DFT results

Ta2CTe2 (P-3m1) was studied in r2SCAN+rVV10, where its optical reflectivity R at 450 nm equals 45 %, its optical reflectivity R at 550 nm equals 35 %, its optical reflectivity R at 633 nm equals 48 % and its optical reflectivity R at 650 nm equals 50 %.

Within r2SCAN, monoclinic Ca2O2SbSe2 (C2/m) is found to have an optical reflectivity R at 450 nm of 25 %, an optical reflectivity R at 550 nm of 29 %, an optical reflectivity R at 633 nm of 25 % and an optical reflectivity R at 650 nm of 25 %.

Within r2SCAN, Mg2Ag5In3 (C2/m) is found to have an optical reflectivity R at 450 nm of 77 %, an optical reflectivity R at 550 nm of 76 %, an optical reflectivity R at 633 nm of 73 % and an optical reflectivity R at 650 nm of 73 %.

Within r2SCAN, rhombohedral As4S3SiY8 (R-3m) is found to have an optical reflectivity R at 450 nm of 31 %, an optical reflectivity R at 550 nm of 27 %, an optical reflectivity R at 633 nm of 29 % and an optical reflectivity R at 650 nm of 29 %.

cubic AgCu4Sb (F-43m) was studied in r2SCAN, where its optical reflectivity R at 450 nm equals 53 %, its optical reflectivity R at 550 nm equals 67 %, its optical reflectivity R at 633 nm equals 73 % and its optical reflectivity R at 650 nm equals 75 %.

Within r2SCAN, Ca5Pd2Au2 (Cmce) is found to have an optical reflectivity R at 450 nm of 42 %, an optical reflectivity R at 550 nm of 57 %, an optical reflectivity R at 633 nm of 62 % and an optical reflectivity R at 650 nm of 61 %.

Within r2SCAN, Y4Ni3Ge8 (Pmm2) is found to have an optical reflectivity R at 450 nm of 48 %, an optical reflectivity R at 550 nm of 50 %, an optical reflectivity R at 633 nm of 50 % and an optical reflectivity R at 650 nm of 50 %.

trigonal CHf3P2 (P-3m1) was studied in r2SCAN, where its optical reflectivity R at 450 nm equals 37 %, its optical reflectivity R at 550 nm equals 34 %, its optical reflectivity R at 633 nm equals 36 % and its optical reflectivity R at 650 nm equals 37 %.

NiAs-type aluminum arsenide was studied in r2SCAN, where its optical reflectivity R at 450 nm equals 47 %, its optical reflectivity R at 550 nm equals 56 %, its optical reflectivity R at 633 nm equals 55 % and its optical reflectivity R at 650 nm equals 53 %.

Within r2SCAN+rVV10, tetragonal PoSe5Tl4 (I4/m) is found to have an optical reflectivity R at 450 nm of 57 %, an optical reflectivity R at 550 nm of 66 %, an optical reflectivity R at 633 nm of 63 % and an optical reflectivity R at 650 nm of 63 %.

Within r2SCAN, orthorhombic Au2Mg5Pd (Pbam) is found to have an optical reflectivity R at 450 nm of 70 %, an optical reflectivity R at 550 nm of 80 %, an optical reflectivity R at 633 nm of 83 % and an optical reflectivity R at 650 nm of 83 %.

cubic AuBiCaPd (F-43m) was studied in r2SCAN, where its optical reflectivity R at 450 nm equals 41 %, its optical reflectivity R at 550 nm equals 62 %, its optical reflectivity R at 633 nm equals 64 % and its optical reflectivity R at 650 nm equals 66 %.

Within r2SCAN, monoclinic Ca2ScSe4Y (P2/m) is found to have an optical reflectivity R at 450 nm of 10 %, an optical reflectivity R at 550 nm of 7 %, an optical reflectivity R at 633 nm of 18 % and an optical reflectivity R at 650 nm of 22 %.

Within r2SCAN, tetragonal Ag8Cu (I4/mmm) is found to have an optical reflectivity R at 450 nm of 76 %, an optical reflectivity R at 550 nm of 92 %, an optical reflectivity R at 633 nm of 96 % and an optical reflectivity R at 650 nm of 96 %.

monoclinic C4Nb3Ta2 (C2/m) was studied in r2SCAN, where its optical reflectivity R at 450 nm equals 49 %, its optical reflectivity R at 550 nm equals 51 %, its optical reflectivity R at 633 nm equals 55 % and its optical reflectivity R at 650 nm equals 56 %.

Within r2SCAN, tetragonal GaMn7N2 (P4/mmm) is found to have an optical reflectivity R at 450 nm of 41 %, an optical reflectivity R at 550 nm of 45 %, an optical reflectivity R at 633 nm of 47 % and an optical reflectivity R at 650 nm of 47 %.

monoclinic Au2Ga2MgZn2 (C2/m) was studied in r2SCAN, where its optical reflectivity R at 450 nm equals 73 %, its optical reflectivity R at 550 nm equals 63 %, its optical reflectivity R at 633 nm equals 59 % and its optical reflectivity R at 650 nm equals 59 %.

Ba3CaZn8 (P3m1) was studied in r2SCAN, where its optical reflectivity R at 450 nm equals 57 %, its optical reflectivity R at 550 nm equals 59 %, its optical reflectivity R at 633 nm equals 60 % and its optical reflectivity R at 650 nm equals 59 %.

Y3Mg3IrZn2 (P-62m) was studied in r2SCAN, where its optical reflectivity R at 450 nm equals 42 %, its optical reflectivity R at 550 nm equals 59 %, its optical reflectivity R at 633 nm equals 58 % and its optical reflectivity R at 650 nm equals 59 %.

Ca4GaP (P4/mmm) was studied in r2SCAN, where its optical reflectivity R at 450 nm equals 31 %, its optical reflectivity R at 550 nm equals 29 %, its optical reflectivity R at 633 nm equals 29 % and its optical reflectivity R at 650 nm equals 31 %.

Within r2SCAN, orthorhombic AgSe3Y4 (Cmmm) is found to have an optical reflectivity R at 450 nm of 31 %, an optical reflectivity R at 550 nm of 45 %, an optical reflectivity R at 633 nm of 46 % and an optical reflectivity R at 650 nm of 45 %.

Within r2SCAN, tetragonal As2Cu2Sr (P4/nmm) is found to have an optical reflectivity R at 450 nm of 38 %, an optical reflectivity R at 550 nm of 28 %, an optical reflectivity R at 633 nm of 33 % and an optical reflectivity R at 650 nm of 37 %.

Within r2SCAN, ScMg2Rh3 (P-3m1) is found to have an optical reflectivity R at 450 nm of 50 %, an optical reflectivity R at 550 nm of 53 %, an optical reflectivity R at 633 nm of 55 % and an optical reflectivity R at 650 nm of 55 %.

Within r2SCAN, tetragonal Mn2Ru3V (P4/mmm) is found to have an optical reflectivity R at 450 nm of 63 %, an optical reflectivity R at 550 nm of 64 %, an optical reflectivity R at 633 nm of 62 % and an optical reflectivity R at 650 nm of 62 %.

Within r2SCAN, orthorhombic LaNiZn3 (Cmcm) is found to have an optical reflectivity R at 450 nm of 60 %, an optical reflectivity R at 550 nm of 57 %, an optical reflectivity R at 633 nm of 59 % and an optical reflectivity R at 650 nm of 60 %.

Ag3Zn2Ga6 (R-3m) was studied in r2SCAN, where its optical reflectivity R at 450 nm equals 84 %, its optical reflectivity R at 550 nm equals 83 %, its optical reflectivity R at 633 nm equals 83 % and its optical reflectivity R at 650 nm equals 83 %.

Within r2SCAN, rhombohedral NSnZr2 (R-3m) is found to have an optical reflectivity R at 450 nm of 49 %, an optical reflectivity R at 550 nm of 50 %, an optical reflectivity R at 633 nm of 52 % and an optical reflectivity R at 650 nm of 55 %.

HfTi5Ru4 (P4/mmm) was studied in r2SCAN, where its optical reflectivity R at 450 nm equals 60 %, its optical reflectivity R at 550 nm equals 57 %, its optical reflectivity R at 633 nm equals 57 % and its optical reflectivity R at 650 nm equals 56 %.

Within r2SCAN+rVV10, monoclinic In2ScTe4Y (P2/m) is found to have an optical reflectivity R at 450 nm of 47 %, an optical reflectivity R at 550 nm of 42 %, an optical reflectivity R at 633 nm of 39 % and an optical reflectivity R at 650 nm of 39 %.

Within r2SCAN, Cu3Ag2Al2 (C2/m) is found to have an optical reflectivity R at 450 nm of 53 %, an optical reflectivity R at 550 nm of 56 %, an optical reflectivity R at 633 nm of 65 % and an optical reflectivity R at 650 nm of 67 %.

Within r2SCAN, tetragonal BGa2Ru2Y (P4/mmm) is found to have an optical reflectivity R at 450 nm of 38 %, an optical reflectivity R at 550 nm of 43 %, an optical reflectivity R at 633 nm of 45 % and an optical reflectivity R at 650 nm of 44 %.

tetragonal Ca2GaNRu (P4/mmm) was studied in r2SCAN, where its optical reflectivity R at 450 nm equals 67 %, its optical reflectivity R at 550 nm equals 68 %, its optical reflectivity R at 633 nm equals 65 % and its optical reflectivity R at 650 nm equals 65 %.